## corundum (Al₂O₃), (0001) surface, 8.7 Å thick
rigid-ion Morse (force field) results
surface energy: 2.7 J/m2
observed: Al2O3 (R-3c): mean surface energy 1 J/m² (from equilibrium with liquid nickel, sessile drop)